Simulation summary

α-cristobalite SiO₂(101) with a single-silanol density of 4.9 nm⁻², band of the Si-O stretch of OH bonded to Hf and Si (mixed with the motion of the slab's own bonds; one mode per cell) at the reacting site after the step Hf-O-H* + SiCl4 → Hf-O-SiCl3* + HCl (earlier: HfCl4 binds at O-H and loses Cl as HCl, then H2O replaces the grafted group's Cl with OH, releasing HCl (three times)), 1.6 nm² per periodic cell by r2SCAN+rVV10 (remark: the product may have lower forms) → mean length of the stretching bonds 1.672 Å, Cartesian force constant between the bond's two atoms (along the bond) 19.5 eV/Å², share of the named motion in the band 65 %
cubic iridium (No. 225), sulfur replacing iridium at the pure edge (1/2)⟨110⟩ dislocation, Burgers vector b = 1/2⟨110⟩, ξ = ⟨112⟩, glide on (111), linear defect density of 1 per 9.4 Å by r2SCAN on PBEsol geometries (remark: this method missed its lab check in other metals) → binding energy to the dislocation (positive if they attract) 3.79 eV